(110) L10 NiFe surface, 3.5 Å thin film by mBEEF → electronic density of states near the Fermi level (within about 0.2 eV) 0.885 states/eV per atom, degree of spin polarisation around E<sub>F</sub> -68.72 %, maximum atom-resolved spin moment 3.057 Bohr magnetons